anticotunnite dilithium oxide, (001) slab, 5.8 Å film
functional: HSE06
average nearest-neighbor distance: 1.846 Å
film thickness (nucleus to nucleus): 4.660 Å
shortest nearest-neighbor distance: 1.794 Å

tetragonal Ba$_{4}$As$_{2}$O (space group I4mm, tetragonal), (100) slab, 12.6 Å film
functional: r²SCAN
average nearest-neighbor distance: 2.854 Å
film thickness (nucleus to nucleus): 10.80 Å
shortest nearest-neighbor distance: 2.569 Å

monoclinic HfCu$_{2}$S$_{3}$ (space group P2$_{1}$/m, monoclinic), (100) slab, 18.1 Å film
functional: HSE06
average nearest-neighbor distance: 2.308 Å
film thickness (nucleus to nucleus): 16.24 Å
shortest nearest-neighbor distance: 2.226 Å

trigonal Nb$_{2}$HfC$_{3}$ (space group P-3m1, trigonal), (10-10) slab, 11.0 Å film
functional: r²SCAN
average nearest-neighbor distance: 2.116 Å
film thickness (nucleus to nucleus): 9.794 Å
shortest nearest-neighbor distance: 1.960 Å

trigonal Al$_{2}$ScSi$_{2}$ (space group P-3m1, trigonal), (0001) slab, 6.2 Å film
functional: r²SCAN
average nearest-neighbor distance: 2.516 Å
film thickness (nucleus to nucleus): 4.244 Å
shortest nearest-neighbor distance: 2.409 Å

tetragonal AlRu$_{4}$Nb$_{3}$ (space group P4/mmm, tetragonal), (110) slab, 6.5 Å film
functional: r²SCAN
average nearest-neighbor distance: 2.616 Å
film thickness (nucleus to nucleus): 4.590 Å
shortest nearest-neighbor distance: 2.550 Å

tetragonal Sn$_{3}$Y$_{5}$ (space group I4/mcm, tetragonal), (101) slab, 8.1 Å film
functional: r²SCAN
average nearest-neighbor distance: 3.095 Å
film thickness (nucleus to nucleus): 6.728 Å
shortest nearest-neighbor distance: 3.012 Å

rhombohedral ZrSrPI (space group R3m, rhombohedral), (11-20) slab, 8.1 Å film
functional: r²SCAN
average nearest-neighbor distance: 2.737 Å
film thickness (nucleus to nucleus): 7.107 Å
shortest nearest-neighbor distance: 2.487 Å